Simulation summary

formula, method, interlayer distance at the interface [Å]
Pt (111)/MoN (0001) (δ-MoN structure), r2SCAN+rVV10, 1.45